At the RPA+rSE@PBEsol//r2SCAN+rVV10 level, HNMe2 adsorbed on bare α-Al2O3(0001) (undissociated, 0.73 molecules/nm²) shows an adsorption energy (negative if bound) of -2.17 eV.
According to r2SCAN+rVV10//rev-vdW-DF2, iPr-dad adsorbed on Si-terminated NiSi2(111) (iPr-dad: 1,4-diisopropyl-1,4-diazabutadiene) (remark: the same calculation in rev-vdW-DF2 missed its lab check) has an adsorption energy (negative if bound) of -2.99 eV and a formation energy (against CH4(g), NH3(g) and H2(g)) of 6.41 eV.
At the r2SCAN+rVV10 level, HfF4 adsorbed on bare RuO2(110) (coverage 0.85 per nm², intact) (remark: this method missed its lab check; the slab's magnetism is unchecked; the slab's magnetism is probably much exaggerated) shows an adsorption energy (negative if bound) of -2.86 eV.
According to optB88-vdW//rev-vdW-DF2, atomic I adsorbed on Ru/Si-terminated CsCl-type RuSi(110) (remark: the same calculation in rev-vdW-DF2 missed its lab check) has an adsorption energy (negative if bound) of -2.67 eV and a formation energy (against HI(g) and H2(g)) of -1.59 eV.
According to rev-vdW-DF2//r2SCAN+rVV10, H₂O on clean anatase TiO₂(101) (undissociated, 0.86 molecules/nm²) has an adsorption energy (negative if bound) of -0.90 eV.
According to ωB97M-V//r2SCAN+rVV10, TiCl₄ on bare tetragonal rutile GeO₂(110) (undissociated, 0.93 molecules/nm²) (remark: not checked against measurements; partly dissociated, with a bond stretched by over 18%; depends on the slab's thickness; at best metastable, as a reacted form is lower in r2SCAN+rVV10) has an adsorption energy (negative if bound) of -1.54 eV.
At the RPBE//rev-vdW-DF2 level, CO₂ on O/Mo(110) at an O precoverage of 6.2 atoms/nm² (surface cell area 1.12 nm²) (remark: the same calculation in rev-vdW-DF2 missed its lab check on clean surfaces) shows an adsorption energy (negative if bound) of 0.06 eV and a change in adsorption energy from the clean surface (positive if weaker) of 0.64 eV.
At the optB88-vdW//rev-vdW-DF2 level, CH₃NCH₂ adsorbate on Al₃Ti(110), Al-terminated (remark: the same calculation in rev-vdW-DF2 missed its lab check) shows an adsorption energy (negative if bound) of -1.43 eV and a formation energy (against CH4(g), NH3(g) and H2(g)) of 1.62 eV.
At the rev-vdW-DF2//r2SCAN+rVV10 level, CH₃F/monolayer MoS₂, freestanding (undissociated, 0.72 molecules/nm²) (remark: not checked against measurements) shows an adsorption energy (negative if bound) of -0.17 eV.
According to ωB97M-V//r2SCAN+rVV10, AlCl₃ on the SrO-terminated, hydroxylated tetragonal SrTiO₃(001) surface (3.3 nm⁻² OH bridging two Sr atoms, 3.3 nm⁻² lattice OH) (undissociated, 0.83 molecules/nm²) (remark: not checked against measurements; the real surface's reconstruction is left out; counts from the monomer, though the vapour can be largely dimers; the surface is metastable, as it has a lower form) has an adsorption energy (negative if bound) of -4.39 eV.
At the r2SCAN+rVV10 in VASP level, atomic N adsorbed on bare CoSi2(111), ending in a Si-Co-Si trilayer (coverage 0.91 per nm²) (remark: not checked against measurements; a bond of the surface opens) shows an adsorption energy (negative if bound) of -5.39 eV and an adsorption energy (against half a free N2 molecule) of -0.61 eV.
According to CCSD(T)-corrected RPA+rSE//r2SCAN+rVV10, NH₃ at the β-Si₃N₄(0001) surface with Cl and NH densities of 6.0 and 6.0 per nm² (undissociated, 0.67 molecules/nm²) (remark: not checked against measurements) has an adsorption energy (negative if bound) of -0.17 eV.